AuAgRa2 (space group #38) by isotropic Eliashberg theory in PBEsol → superconducting temperature by isotropic Eliashberg theory 0.0 K
BiSeBr (bismuth selenide bromide) (space group #59) by r²SCAN+rVV10 → magnetic moment 0.0 μB per atom
OsTi3 (space group #225) by r2SCAN → largest atomic moment 1.21 μB, magnetisation 0.51 T, size of the spin polarisation at Fermi level 8 %, lead of parallel spins over the best other order 28 meV per magnetic atom
LiPSe2 (space group #7) by r2SCAN → electron effective mass 0.52 electron masses